DFT results

We ran r²SCAN+SOC on the Li_{i}[0] defect in F6 H1 Hg1 Li2 in #12 (supercell of 30 atoms) and found that its density of states within about 0.4 eV of the Fermi energy is 0.208 states/eV per atom.